First-principles data

crystal; space group; theory; remark; harmonic average of the effective mass of holes over crystal directions [m_0]
GaAlB₂N₄; Pmm2, No. 25; PBE+rVV10L; doubtful; 0.685